Calculated properties

We ran PBEsol on FrKBr2 (R-3m) and found that its Debye characteristic temperature from elastic data is 118.0 K.
When Cs2TeICl5 (I4mm) is calculated with PET-MAD-S 1.6 (machine-learned potential), the Debye characteristic temperature from elastic data is 129.1 K.